Computed values

[MACE-MPA-0 (machine-learned potential)] Mg2Sc3AlO8 [R-3m, rhombohedral]: lowest Γ-point phonon frequency excluding acoustic modes (imaginary reported as negative) = 138.3 cm⁻¹
[vdW-DF-cx] CuAu-ordered copper aluminum selenide, +1.6% [110] uniaxial strain (remark: doubtful: differences from other cells or methods may come from unequal k-meshes, smearings or other settings): lowest Γ-point phonon frequency excluding acoustic modes (imaginary reported as negative) = 54.52 cm⁻¹